First-principles data

Within r2SCAN+U, VAl2O5 (No. 63) (remark: the magnetic order is undecided) is found to have a maximum atomic magnetic moment μ_max of 0.79 Bohr magnetons, a μ0M of 0.15 T and an energetic preference for ferromagnetism over the lowest-lying alternative ordering of 0.0 meV per magnetic atom. Sn2SiO4 (No. 3) was studied in r2SCAN+rVV10, where its calculated Eg^dir equals 0.32 eV.